SrSi2 (strontium disilicide) in P4_332 | PET-MAD-S 1.6 (machine-learned potential) | bulk modulus 61 GPa; vs experimental value: bulk modulus = 50.3 GPa (SrSi2 type)
β-tin nitride in P6_3/m | HSE06 | calculated bandgap energy 1.38 eV; vs experimental value: Sn3N4 (γ, spinel, Fd-3m): band gap = 1.6 eV (direct, approximate)